Computed values

compound, space group, theory, distance to the convex hull [meV/atom], ρ_calc [g/cc], E_form (SOC) [eV per atom]
VSnTlCl6, #149, r²SCAN+U+rVV10, 85, 3.67, -1.240